DFT results

Crystal & Space group & System & Functional & Unit-cell edge length a [Å] & Mean dopant–neighbour distance over the 6 closest atoms [Å] & ΔV$_{atom}$/V$_{atom}$ [%] \\
\hline
hexagonal Ge2Bi2Te5 & P-3m1 & P substituting for Te (next to 3 Bi and 3 Ge), 1 in 20 & r2SCAN+rVV10 & 4.266 & 2.847 & -2.310 \\